DFT results

- Ta3C2As [P6_3/mmc]: r²SCAN C_abs/V of a small sphere in water (400–700 nm) 13 μm²/μm³, C_abs/V of a small sphere in water (700–1350 nm) 3.7 μm²/μm³
- YPtIn5 [P4/mmm]: r²SCAN C_abs/V of a small sphere in water (400–700 nm) 13 μm²/μm³, C_abs/V of a small sphere in water (700–1350 nm) 5.1 μm²/μm³
- LaZn2Ge [P4/mmm]: r²SCAN C_abs/V of a small sphere in water (400–700 nm) 18 μm²/μm³, C_abs/V of a small sphere in water (700–1350 nm) 3.3 μm²/μm³
- La2Au3GaAl4 [P-4m2]: r²SCAN C_abs/V of a small sphere in water (400–700 nm) 17 μm²/μm³, C_abs/V of a small sphere in water (700–1350 nm) 6.5 μm²/μm³
- ScMgTi2N [P4/mmm]: r²SCAN C_abs/V of a small sphere in water (400–700 nm) 17 μm²/μm³, C_abs/V of a small sphere in water (700–1350 nm) 5.9 μm²/μm³
- Hf6NiSn2 [P-62m]: r²SCAN C_abs/V of a small sphere in water (400–700 nm) 16 μm²/μm³, C_abs/V of a small sphere in water (700–1350 nm) 5.1 μm²/μm³
- CaY5Bi6 [C2/m]: r²SCAN+rVV10 C_abs/V of a small sphere in water (400–700 nm) 12 μm²/μm³, C_abs/V of a small sphere in water (700–1350 nm) 7.0 μm²/μm³
- ordered Ta0.5Nb0.5Pt7 [P4/mmm]: r²SCAN C_abs/V of a small sphere in water (400–700 nm) 10 μm²/μm³, C_abs/V of a small sphere in water (700–1350 nm) 2.5 μm²/μm³
- LaCuZn3 [Cmcm]: r²SCAN C_abs/V of a small sphere in water (400–700 nm) 23 μm²/μm³, C_abs/V of a small sphere in water (700–1350 nm) 4.1 μm²/μm³
- MgGa6Sn [P4/mmm]: r²SCAN C_abs/V of a small sphere in water (400–700 nm) 2.8 μm²/μm³, C_abs/V of a small sphere in water (700–1350 nm) 0.84 μm²/μm³
- Hf2Ni2Ga [Cmmm]: r²SCAN C_abs/V of a small sphere in water (400–700 nm) 15 μm²/μm³, C_abs/V of a small sphere in water (700–1350 nm) 5.1 μm²/μm³
- Ba3Au4In4 [I-43m]: r²SCAN C_abs/V of a small sphere in water (400–700 nm) 22 μm²/μm³, C_abs/V of a small sphere in water (700–1350 nm) 8.1 μm²/μm³
- Sr2Ga5Ge [Cmcm]: r²SCAN C_abs/V of a small sphere in water (400–700 nm) 11 μm²/μm³, C_abs/V of a small sphere in water (700–1350 nm) 4.4 μm²/μm³
- Sc2RuSn [P4/mmm]: r²SCAN C_abs/V of a small sphere in water (400–700 nm) 13 μm²/μm³, C_abs/V of a small sphere in water (700–1350 nm) 3.9 μm²/μm³
- Ti2Ta4W [P-1]: r²SCAN C_abs/V of a small sphere in water (400–700 nm) 16 μm²/μm³, C_abs/V of a small sphere in water (700–1350 nm) 4.4 μm²/μm³
- ScAg3Zn8 [P3m1]: r²SCAN C_abs/V of a small sphere in water (400–700 nm) 14 μm²/μm³, C_abs/V of a small sphere in water (700–1350 nm) 3.7 μm²/μm³
- Y8GaTe4Se3 [R-3m]: r²SCAN+rVV10 C_abs/V of a small sphere in water (400–700 nm) 22 μm²/μm³, C_abs/V of a small sphere in water (700–1350 nm) 13 μm²/μm³
- Pd4PtSn [Cmmm]: r²SCAN C_abs/V of a small sphere in water (400–700 nm) 17 μm²/μm³, C_abs/V of a small sphere in water (700–1350 nm) 4.1 μm²/μm³
- Ti4Ru3Cu [Pmmm]: r²SCAN C_abs/V of a small sphere in water (400–700 nm) 8.0 μm²/μm³, C_abs/V of a small sphere in water (700–1350 nm) 3.9 μm²/μm³
- Hf4NbC4 [I4/m]: r²SCAN C_abs/V of a small sphere in water (400–700 nm) 16 μm²/μm³, C_abs/V of a small sphere in water (700–1350 nm) 7.2 μm²/μm³
- Ir5PtAl6 [Cmmm]: r²SCAN C_abs/V of a small sphere in water (400–700 nm) 19 μm²/μm³, C_abs/V of a small sphere in water (700–1350 nm) 6.4 μm²/μm³
- SrPd6Ga4 [P-6m2]: r²SCAN C_abs/V of a small sphere in water (400–700 nm) 19 μm²/μm³, C_abs/V of a small sphere in water (700–1350 nm) 5.1 μm²/μm³
- Ni4Cu [I4/m]: r²SCAN C_abs/V of a small sphere in water (400–700 nm) 16 μm²/μm³, C_abs/V of a small sphere in water (700–1350 nm) 3.2 μm²/μm³
- Mg2ZrN2 [P-3m1]: r²SCAN+rVV10 C_abs/V of a small sphere in water (400–700 nm) 27 μm²/μm³, C_abs/V of a small sphere in water (700–1350 nm) 7.7 μm²/μm³
- YbPdTl [P-62m]: r²SCAN C_abs/V of a small sphere in water (400–700 nm) 23 μm²/μm³, C_abs/V of a small sphere in water (700–1350 nm) 4.6 μm²/μm³
- CaAg10Zn2 [Fmmm]: r²SCAN C_abs/V of a small sphere in water (400–700 nm) 24 μm²/μm³, C_abs/V of a small sphere in water (700–1350 nm) 1.8 μm²/μm³
- La4Ir2Pt [I-42d]: r²SCAN C_abs/V of a small sphere in water (400–700 nm) 13 μm²/μm³, C_abs/V of a small sphere in water (700–1350 nm) 5.2 μm²/μm³
- MgIr2Al [P4/mmm]: r²SCAN C_abs/V of a small sphere in water (400–700 nm) 19 μm²/μm³, C_abs/V of a small sphere in water (700–1350 nm) 9.6 μm²/μm³
- CaTaRu2 [P4/mmm]: r²SCAN C_abs/V of a small sphere in water (400–700 nm) 14 μm²/μm³, C_abs/V of a small sphere in water (700–1350 nm) 6.4 μm²/μm³
- BaZnIn2Sn [Imm2]: r²SCAN C_abs/V of a small sphere in water (400–700 nm) 13 μm²/μm³, C_abs/V of a small sphere in water (700–1350 nm) 4.5 μm²/μm³
- Cu3Te2S2 [C2/m]: r²SCAN C_abs/V of a small sphere in water (400–700 nm) 20 μm²/μm³, C_abs/V of a small sphere in water (700–1350 nm) 7.4 μm²/μm³
- LaZrNi2P2 [P-3m1]: r²SCAN C_abs/V of a small sphere in water (400–700 nm) 14 μm²/μm³, C_abs/V of a small sphere in water (700–1350 nm) 7.5 μm²/μm³